Simulation summary

Compound; Space group; Theory; Mixing enthalpy (reference states: Ge and Sn, both in space group P63/mmc) [meV/atom]
SnGe; P6_3mc, No. 186; GFN1-xTB (tight binding); -191.6